The (001) face of α-MgH2 (P4_2/mnm) (18.0 Å thick) was studied in r2SCAN, where its slab thickness d between the centres of the outermost atoms equals 16.69 Å and its separation of the closest pair of atoms equals 1.825 Å. Within PBE, the (100) face of CaMgH4 (P2_1/m) (5.8 Å thick) is found to have a slab thickness d between the centres of the outermost atoms of 7.024 Å and a separation of the closest pair of atoms of 1.785 Å. Within PBE, the (111) face of cubic TiH2 (5.1 Å thick) is found to have a slab thickness d between the centres of the outermost atoms of 4.259 Å and a separation of the closest pair of atoms of 1.921 Å. The (100) face of BaCdAsF (P4/nmm) (4.4 Å thick) was studied in r2SCAN (remark: doubtful), where its slab thickness d between the centres of the outermost atoms equals 2.312 Å. Within PBEsol, the (110) surface of LaH3 (Fm-3m) (5.8 Å film) is found to have a slab thickness d between the centres of the outermost atoms of 4.107 Å and a separation of the closest pair of atoms of 2.147 Å. The (0001) face of hexagonal close-packed Na (6.2 Å thick) was studied in PBEsol, where its slab thickness d between the centres of the outermost atoms equals 2.988 Å. The (001) face of orthorhombic BaCl2 (Pnma) (9.4 Å thick) was studied in r2SCAN (remark: doubtful), where its slab thickness d between the centres of the outermost atoms equals 7.991 Å. The (010) surface of diaspore (HAlO2) (Pnma) (4.3 Å film) was studied in PBEsol, where its slab thickness d between the centres of the outermost atoms equals 5.013 Å and its separation of the closest pair of atoms equals 0.985 Å. The (110) surface of LiH (Fm-3m) (11.4 Å film) was studied in PBE, where its slab thickness d between the centres of the outermost atoms equals 9.842 Å and its separation of the closest pair of atoms equals 1.877 Å. The (100) face of HInO2 (Pmn2_1) (6.7 Å thick) was studied in r2SCAN, where its slab thickness d between the centres of the outermost atoms equals 5.386 Å and its separation of the closest pair of atoms equals 1.017 Å. The (11-20) face of TiMoNH (R3m) (4.4 Å thick) was studied in PBE, where its slab thickness d between the centres of the outermost atoms equals 2.962 Å and its separation of the closest pair of atoms equals 1.894 Å. The (101) surface of PaBr4 (I41/amd) (11.8 Å film) was studied in PBEsol (remark: doubtful: the cells may differ in a second way, such as a distortion that only some of them made, so their differences needn't come from the stated change), where its slab thickness d between the centres of the outermost atoms equals 13.73 Å.